Formula & Symmetry & System & Theory & Remark & Result \\
\hline
aluminum nitride & - & $\mathrm{Ge_{Al}}$–$\mathrm{Ge_{Al}}$ pair, in its lowest form at each charge & DFT-r2SCAN & the pair may not be bound; not checked against measurements & (2+/0) CTL above the VBM 3.53 eV; dε(+2/0)/dP, referenced to the VBM 22 meV/GPa; pressure coefficient of the (+2/0) transition level relative to the conduction band, as depth below the CBM 20 meV/GPa \\
anatase (titanium dioxide) & - & point defect $\mathrm{N_{O}}$, net spin 0 μB at charge +5 and 1 μB at charge +4 & DFT-HSE06 & it has rearranged away from the named sites; one charge is never the lowest (negative U) & (5+/4+) CTL above the VBM 2.30 eV; (5+/4+) CTL below the CBM 1.38 eV \\
rhombohedral yttrium oxyfluoride & - & vanadium-for-Y substitution & r2SCAN with HSE06 band edges & less sure for a partly filled d or f shell; the host's gap may be too narrow; this method missed its lab check & (2+/1+) CTL above the VBM 2.47 eV; (2+/1+) CTL below the CBM 4.17 eV; (1+/0) CTL above the VBM 3.18 eV; (1+/0) CTL below the CBM 3.46 eV; (0/1−) CTL above the VBM 4.86 eV; (0/1−) CTL below the CBM 1.78 eV \\
zirconium silicate & I4$_1$/amd & point defect $\mathrm{Ca_{Si}}$ & r2SCAN with HSE06 band edges + a polaron self-interaction correction & the host's gap may be too narrow; the carriers probably lie mostly on the host's atoms & (1−/2−) CTL above the VBM 2.34 eV; (1−/2−) CTL below the CBM 4.11 eV \\